Calculated properties

Within DD-r²SCAN, a Bi-for-Hf substitution in baddeleyite-type hafnium(IV) oxide (net spin 1 μB at charge 0 and 0 μB at charge -1) (remark: one charge is never the lowest (negative U); such values missed their lab check) is found to have an energy released on relaxing charge state 0 from the equilibrium geometry of charge state -1 to its own of 0.92 eV, a Huang–Rhys factor in charge state 0, starting from the geometry of charge state -1 of 16, a ħΩ (charge 0, 0/-1 configuration coordinate) of 52 meV, an energy released on relaxing charge state -1 from the equilibrium geometry of charge state 0 to its own of 1.01 eV, a Huang–Rhys factor in charge state -1, starting from the geometry of charge state 0 of 17 and a ħΩ (charge -1, 0/-1 configuration coordinate) of 52 meV. Interstitial O in β-trisilicon tetranitride (No. 176) (net spin 1 μB at charge -1 and 0 μB at charge -2) was studied in HISS (remark: one charge is never the lowest (negative U); such values missed their lab check), where its energy released on relaxing charge state -1 from the equilibrium geometry of charge state -2 to its own equals 1.33 eV and its energy released on relaxing charge state -2 from the equilibrium geometry of charge state -1 to its own equals 2.29 eV. A Zn-for-Si substitution in quartz (silicon(IV) oxide) (No. 154) (net spin 1 μB at charge +1 and 0 μB at charge 0, in a metastable form at charge +1) was studied in r2SCAN meta-GGA (remark: it has rearranged away from the named sites; the same atoms are lower as another defect; the spin is unsure; from an extrapolated curve; such values missed their lab check), where its energy released on relaxing charge state +1 from the equilibrium geometry of charge state 0 to its own equals 0.81 eV. Within HISS, a Sc-for-Si substitution in 4H-carborundum (on the quasi-cubic site of Si, net spin 1 μB at charge 0 and 0 μB at charge -1) (remark: such values missed their lab check) is found to have an energy released on relaxing charge state 0 from the equilibrium geometry of charge state -1 to its own of 0.48 eV, a Huang–Rhys factor in charge state 0, starting from the geometry of charge state -1 of 8.0, a ħΩ (charge 0, 0/-1 configuration coordinate) of 54 meV, an energy released on relaxing charge state -1 from the equilibrium geometry of charge state 0 to its own of 0.53 eV, a Huang–Rhys factor in charge state -1, starting from the geometry of charge state 0 of 8.6 and a ħΩ (charge -1, 0/-1 configuration coordinate) of 56 meV.